{"compound": "first-order saddle point along the gas-phase silylation pathway from RhCl(PF3)2 + SiH2Cl2 to Rh(SiHCl2)(PF3)2 + HCl", "system": "singlet path, step 2 of 2", "method": "ωB97X-D3(BJ)", "d(H–Cl) for the bond formed by the reaction [Å]": 1.61, "Mayer bond order for the hydrogen–chlorine bond established in the course of the reaction": 0.43}
{"compound": "an isolated pair of neutral Fe and As atoms", "system": "lowest electronic state found, spin-unrestricted", "method": "scalar-relativistic ωB97M-V", "remark": "unlike r2SCAN's", "2M_S at R = 1.8 Å": 1, "2M_S at R = 2 Å": 1}
{"compound": "pseudomorphic Zn on Nb(100)", "method": "rev-vdW-DF2", "remark": "the same calculation in r2SCAN+rVV10 missed its lab check on wetting", "film growth energy per atom for ML 1 with unstrained bulk metal as the reference (negative sign = wetting) [eV]": -0.80, "incremental formation energy per atom of layer 2 vs. unstrained bulk metal [eV]": -0.04, "incremental formation energy per atom of layer 3 vs. unstrained bulk metal [eV]": -0.02, "γ(1 ML/substrate) − γ(bare substrate), with μ_metal = E_bulk [J m-2]": -1.19, "Eb per atom at 1 ML vs. free atoms (positive = bound) [eV]": 1.91, "overlayer-to-subsurface energy difference per atom, E_sub − E_surf, for the first ML capped by one substrate layer [eV]": 1.25}
{"compound": "the reaction Ru(CH2CHCHCH2)(PhEt)* → Ru(CH2CHCHCH)(PhEt)* + H* on Ru(0001) precovered with 0.6 PhEt per nm²", "system": "1.59 nm² cell, PhEt: ethylbenzene", "method": "optB88-vdW//rev-vdW-DF2", "remark": "the same calculation in rev-vdW-DF2 missed its lab check on clean surfaces' barriers; it binds differently on the clean surface", "ΔΔE_TS (covered − clean, each vs. gas phase) [eV]": 0.28}
{"compound": "H-saturated Si0.5Ge0.5(100)-(2×1) with one H per dimerized surface atom", "system": "band of the bend of SiH bonded to Ge and two Si (mixed with the bend of SiH bonded to two Ge and Si; 2 modes per cell), 1.2 nm² cell", "method": "r2SCAN+rVV10", "remark": "not checked against measurements; this method's intensities are noisy on Si and Ge, and weak ones by twofold or more; one random arrangement of the alloy", "integrated IR absorption intensity per cell, polarised along the surface normal [km/mol]": 0.0}
{"compound": "gaseous Sn(dmamp)2", "system": "name: bis(1-dimethylamino-2-methyl-2-propoxo)tin", "method": "binary-encounter-Bethe (BEB) theory on Hartree-Fock orbitals with an ωB97M-V threshold", "remark": "not checked against measurements", "total electron impact ionisation cross-section at 8 eV [Å²]": 0.262, "total electron impact ionisation cross-section at 10 eV [Å²]": 0.922, "total electron impact ionisation cross-section at 12 eV [Å²]": 2.03, "total electron impact ionisation cross-section at 15 eV [Å²]": 5.13, "total electron impact ionisation cross-section at 20 eV [Å²]": 13.8, "total electron impact ionisation cross-section at 30 eV [Å²]": 27.3}
{"compound": "a-In–Ga–Zn–O with cation ratio In:Ga:Zn = 1:3:2", "system": "O atom (bonded to 1 In, 1 Ga and 1 Zn; 2.90 Å from the defect) at an O vacancy holding one H (charge -1; as H on metal; the missing O was bonded to 2 In, 1 Ga and 1 Zn; nearest metals Ga at 1.8 Å, In at 1.9 Å, Zn at 2.6 Å, In at 3.0 Å and Ga at 3.6 Å)", "method": "DFT-r2SCAN", "remark": "such values missed their lab check; a learned potential made the glass; it may ionize in a larger cell; metals trap two of the electrons, and in HSE06 such forms are almost never as stable as charge +1", "¹⁷O QCC (C_Q) [MHz]": 5.23, "asymmetry ηQ of the quadrupole coupling tensor": 0.43}
{"compound": "a-In–Ga–Zn–O with cation ratio In:Ga:Zn = 2:1:2", "system": "O atom (bonded to 1 Ga and 3 Zn; 3.88 Å from the defect) at interstitial H (charge -1; as a hydroxyl; nearest metals Ga at 2.4 Å, Zn at 2.4 Å, Zn at 2.6 Å, Zn at 2.7 Å and Zn at 2.9 Å)", "method": "DFT-r2SCAN", "remark": "such values missed their lab check; a learned potential made the glass; metals trap two of the electrons, and in HSE06 such forms are almost never as stable as charge +1; includes a lasting rearrangement of the glass", "¹⁷O QCC (C_Q) [MHz]": 1.41, "asymmetry ηQ of the quadrupole coupling tensor": 0.77}
{"compound": "a free-standing (011) film of 6 cation layers cut from polar orthorhombic (Pca21) Hf0.5Zr0.5O2", "system": "polar axis c, Hf and Zr in alternate planes, bare", "method": "r2SCAN+rVV10", "remark": "not checked against measurements", "energy of the parent bulk crystal relative to the bulk monoclinic (P21/c) phase [meV per cation]": 38.7}
{"compound": "adsorbate-free W(110) surface", "system": "ordered monolayer of the carboxylic acid C12H24O3 (R-COOH → RCOO* + ½ H2, R = 11-hydroxyundecyl)", "method": "rev-vdW-DF2", "remark": "not checked against measurements; a small difference, which magnifies errors; at one density or more, a carboxylate has bent over, and binds through its carbon too", "grafting energy per additional molecule between grafting densities of 3.54 and 4.04 nm⁻² (negative = favourable) [eV]": -2.1}
{"compound": "Co(CO) on Co/Si-terminated CoSi(100) with 9.4 preadsorbed SiCl per nm²", "system": "1.17 nm² cell", "method": "RPBE//rev-vdW-DF2", "remark": "the same calculation in rev-vdW-DF2 missed its lab check on clean surfaces; the layer rearranges into a higher form than its reference, and a lower one may exist", "E_f (vs. Co(s), CH4(g), H2O(g), H2(g)) [eV]": 2.43, "shift in adsorption energy vs. the clean surface (positive if weaker) [eV]": 0.47}
{"compound": "amorphous InGaZnO4 of low density (4.75 g/cm³)", "system": "O atom (bonded to 1 In and 2 Ga; 3.51 Å from the defect) at an O vacancy holding one H (charge +1; as H on metal; the missing O was bonded to 3 In; nearest metals In at 1.9 Å, In at 2.1 Å, In at 2.1 Å, Zn at 3.2 Å and Zn at 3.4 Å)", "method": "LAK on r2SCAN geometries", "remark": "such values missed their lab check; a learned potential made the glass", "¹⁷O QCC (C_Q) [MHz]": 4.80}
{"compound": "reaction SiHF2* → SiHF* + F* on Ru/Si-terminated CsCl-type RuSi(110)", "method": "r2SCAN+rVV10//rev-vdW-DF2", "remark": "not checked against measurements", "ΔrE for separately adsorbed species [eV]": 1.16}
{"compound": "Pca2₁ Hf0.5Zr0.5O2 with 3.12% Ba on cation sites, compensated by vacancies on 1.56% of O sites", "system": "(001) film at +3% biaxial strain, one quasi-random Zr16Hf15BaO63 cell, single domain, axis 1 the long one and 3 along the polarization as counted from fluorite", "method": "r2SCAN+rVV10", "clamped-ion term e33^(0) [C/m2]": 0.52, "ionic contribution to the piezoelectric coefficient e33 [C/m2]": -3.43, "frozen-ion elastic constant C33 [GPa]": 397}
{"compound": "a shorted capacitor of polar (Pca21) Hf0.5Zr0.5O2 (111) between Ru(0001) electrodes", "system": "6 cation planes thick, ordered alloy, hcp Ru strained to fit the film, abrupt single-domain model, polarization counted from cubic fluorite, with La in place of all the outermost cations and 1/2 O removed for each outermost cation at its top interface, polarized toward the top interface", "method": "RPBE on r2SCAN+rVV10 geometries", "remark": "not checked against measurements", "change in electron barrier height at the top interface relative to the stoichiometric interface [eV]": 0.20}
{"compound": "thermal atomic layer deposition of iridium from [Ir(C2H4)2(acac)] and CH3CH2OH on the Ir(111) surface", "system": "doses: 10 Pa for 2 s then 100 Pa for 10 s, with 5 s purges, acac: acetylacetonate", "method": "a mean-field microkinetic model on rev-vdW-DF2 (worse than guessing on published processes)", "remark": "this model missed its lab check; the model has no sink for the precursor's carbon, so any that stays limits growth; unlimited, CVD-like growth from an endless supply of gas, with solid C favoured", "net per-cycle Ir growth at 400 °C [atoms/nm²]": 0.66}